Computed values

ZnAl5 (Cmmm, No. 65) by PBEsol+D3(BJ) → density of states N(E) averaged over approximately E_F ± 0.2 eV 0.342 states/eV per atom
Fe9Pt (P-6m2), on the lattice of Ru9Pt by optB88-vdW → total magnetic moment per atom 2.41 μB/atom
ordered Mo0.5W0.5FeAs2 (Pm, No. 6) by PET-OMat-S (machine-learned potential) → mean atomic volume 15.6 Å³ per atom
Tl2Cu2ZrSe4 (C2/m, No. 12) by HSE06 hybrid DFT → calculated bandgap energy 0.83 eV
LaCoNb2O7Br (P4/mmm) by TASK → total magnetic moment per atom 0.25 μB/atom
USn (R-3m), +2.4% uniaxial strain along [0001] by r2SCAN meta-GGA (remark: doubtful; without LO-TO splitting) → maximum zone-center phonon frequency (no LO-TO splitting) 133 cm^-1
MnIn2 (P4/mmm, No. 123) by SCAN → density of states N(E) averaged over approximately E_F ± 0.2 eV 0.563 states/eV per atom, average band velocity magnitude at E_F 6.072 10⁵ m/s, spin polarization near the Fermi level -22.09 %, largest local spin magnetic moment μ_spin 3.522 μ_B
Ba2BiPO2Te3 (Cm, No. 8) by GGA-PBEsol → enthalpy of formation -1.40 eV atom⁻¹